According to r2SCAN with a full core hole, an O atom (of a hydroxyl; neighbours In at 2.09 Å (which has 5 O), In at 2.18 Å (5 O); H at 0.968 Å; 0.97 Å from the defect) at interstitial H (charge +1; as a hydroxyl; nearest metals In at 2.5 Å, In at 2.6 Å, Ga at 2.9 Å, In at 3.2 Å and In at 3.5 Å) in underdense amorphous InGaZnO$_4$ of density 5.53 g/cm³ (spectral broadening 1 eV, measured ZnO peak used as the energy calibration standard) (remark: such values missed their lab check; a learned potential made the glass) has an O K-edge onset energy (σ = 0.25 Mb) of 533.12 eV, an E$_{centroid}$ (O K-edge XAS, 528–548 eV) of 539.17 eV, an O K-edge NEXAFS peak position (1st of 3) of 535.6 eV, an O K-edge XAS peak position (peak 2 of 3) of 538.7 eV and an oxygen K-edge NEXAFS peak position (3rd peak out of 3) of 541.9 eV.